Task: estimate the r²SCAN result for the yttrium nickel zinc silicide Y2NiZnSi2 (space group #25).
Answer: lattice parameter a 4.000 Å, b 4.074 Å, c 6.977 Å, volumetric mass density 5.230 g/cc and mean nearest-neighbour (NN) spacing 2.528 Å